Computed values

| formula | symmetry | case | method | remark | result |
|---|---|---|---|---|---|
| tetragonal Sc<sub>2</sub>Rh<sub>4</sub>CuPtB<sub>2</sub> | I4/mmm | - | hybrid DFT (HSE06) | - | density of states within about 0.4 eV of the Fermi level 0.284 states/eV per atom; highest zone-centre vibration of the computed cell 694.8 cm⁻¹ |
| MgPbSSe | C2/m | - | HISS | - | elastic Debye temperature 255.4 K |
| Fe2AsPTe2 | P-1 | - | DFT-LDA | doubtful: it includes the strain energy of another functional's geometry | energy of mixing from FePTe and FeAsTe in the P21/c structure 6.832 meV/atom |
| trigonal InB<sub>2</sub>AsSb<sub>2</sub> | P3m1 | - | hybrid DFT (HSE06) | - | volume 21.4 Å³ per atom |
| tetragonal Ag<sub>2</sub>HOCl | P4mm | - | r²SCAN+D3(BJ) | without LO-TO splitting | highest zone-center phonon 3727 cm⁻¹ |
| tetragonal Hf<sub>4</sub>PtPd | P4/mmm | - | r²SCAN+SOC | - | density of states within about 0.2 eV of the Fermi level 0.540 states/eV per atom |
| MgHgZnS3 | Cm | - | DFT (r2SCAN) | - | electron effective mass 0.20 electron masses |
| orthorhombic Mg<sub>2</sub>ZrO<sub>4</sub> | Pbam | - | vdW-DF-cx | doubtful: it includes the strain energy of another functional's geometry | formation energy -3.11 eV per atom |
| tetragonal AlB<sub>3</sub>N<sub>4</sub> | P-4m2 | uniaxial strain ε = -1.5% along [110] | DFT (PBEsol) | - | volume 6.9 Å³ per atom |
| triclinic CsRbHOCl | P1 | +1.5% (001) biaxial strain | GAM | - | energy relative to the unstrained cell 0.855 meV/atom; mean in-plane stress, positive in tension 0.512 GPa |
| Ta3Mo | Immm | - | EAM (force field) | - | volume 17.4 Å³ per atom |
| tetragonal CsLi<sub>2</sub>F<sub>3</sub> | I4/mmm | - | G0W0+BSE | - | binding energy of the lowest direct exciton 1.519 eV; energy of the lowest bright exciton 10.22 eV; refractive index at 589 nm with excitons 1.536 |
| Sc3RuAg2 | P4/mmm | - | WC | - | density of states within about 0.2 eV of the Fermi level 0.696 states/eV per atom |
| cubic AgCuSb | F-43m | -4.5% (001) biaxial strain | BEEF-vdW | - | lowest optical phonon at the zone centre (negative if imaginary) 74.39 cm⁻¹ |
| trigonal LiSrTlCl<sub>6</sub> | P312 | - | HISS | - | calculated smallest direct gap 3.704 eV |
| BaGa2SiN4 | I-42m | - | DFT (r2SCAN) | without LO-TO splitting | highest zone-center phonon 810 cm⁻¹ |